Formula & Space group & Theory & 400–700 nm absorption cross section per volume of a sphere in water in the small-particle limit [μm²/μm³] & 700–1350 nm absorption cross section per volume of a sphere in water in the small-particle limit [μm²/μm³] \\
\hline
YB$_2$C$_2$ & P4/mbm & DFT-r2SCAN & 24 & 15 \\
RhCu & Pmmn & DFT-r2SCAN & 12 & 2.7 \\
Ba2GeBiAs & P21/m & r²SCAN+rVV10 & 12 & 5.2 \\
Hf$_4$AlC$_2$O & P$\bar{6}$m2 & DFT-r2SCAN & 16 & 4.6 \\
Sc3PdCu8 & P3m1 & DFT-r2SCAN & 20 & 5.4 \\
Sr$_2$Mg$_5$As$_3$N$_2$ & I4/mmm & DFT-r2SCAN & 4.3 & 12 \\
La$_2$NiCu$_2$ & C2/m & DFT-r2SCAN & 20 & 4.9 \\
YCuZn$_{11}$ & C2/m & DFT-r2SCAN & 11 & 4.0 \\
La$_2$Pd$_3$Ge$_3$ & Pmmn & DFT-r2SCAN & 20 & 8.4 \\
La$_3$Au$_2$Al$_4$ & C2/m & DFT-r2SCAN & 21 & 5.8 \\
Y$_2$Ir$_4$CuGa$_3$ & P$\bar{4}$m2 & DFT-r2SCAN & 15 & 4.8 \\
Ta$_2$NbV & P4/mmm & DFT-r2SCAN & 14 & 4.4 \\
Nb$_5$AlSb$_2$ & I4/mcm & DFT-r2SCAN & 13 & 4.3 \\
Ti2Al4C5 & R-3m & DFT-r2SCAN & 15 & 6.2 \\
ordered Hf$_{1.5}$Zr$_{0.5}$Rh & P4mm & DFT-r2SCAN & 13 & 5.6 \\
Y$_2$MgCu$_4$Ga$_3$ & P$\bar{4}$m2 & DFT-r2SCAN & 28 & 4.0 \\